orthorhombic yttrium copper silicide Y3Cu4Si4 (space group Immm, No. 71) (compare: mixture) was studied in RPBE against the same mixture, where its RPBE reaction energy for formation from the competing phases equals 3 meV/atom. Within RPBE against the same mixture, orthorhombic platinum phosphide Pt3P2 (space group Ibam, No. 72) (compare: mixture) is found to have a RPBE reaction energy for formation from the competing phases of 99 meV/atom. Within RPBE against the same mixture, hexagonal gallium hafnium nitride GaHf11N12 (space group P-6m2, No. 187) (compare: mixture) is found to have a RPBE reaction energy for formation from the competing phases of 62 meV/atom.